Simulation summary

According to r2SCAN, Zr4BaN6 in Cmcm has a mass density of 6.35 g cm⁻³, an energy above the lowest-energy combination of other phases of 13 meV per atom and a cohesive energy Ec of 6.55 eV atom⁻¹.
At the r2SCAN level, α-VSr2O4 (remark: the magnetic order is undecided) shows a largest atom-resolved magnetic moment of 0.79 μB, a magnetization of 0.13 T, a spin polarization ratio at the Fermi energy (absolute value) of 99 % and an energy of the lowest non-ferromagnetic order relative to the ferromagnetic state of -0.1 meV per magnetic atom.
At the r2SCAN+U level, gallium molybdate in P2/c shows an enthalpy of formation of -1.95 eV atom⁻¹.
At the r2SCAN level, the (001) surface of BaSrGe2 in Pmmn shows an electron work function of 1.76 eV.
According to r2SCAN+U+rVV10, sodium cuprate(III) in C2/m has a calculated smallest direct band-gap energy Eg,dir of 1.01 eV.
According to r2SCAN, the (-111) CdMg11Sb6N18 surface in P1 (remark: may be polar) has a γ_surf of 1.74 J m-2.
According to r2SCAN+rVV10, indium(III) arsenide in Pnnm has a net spin moment of 0.00 μ_B/atom.
According to r2SCAN+rVV10, AlHgCuSe3 in C222_1 has a mass density of 6.17 g cm⁻³, an energy above the lowest-energy combination of other phases of 19 meV per atom and a cohesive energy Ec of 3.34 eV atom⁻¹.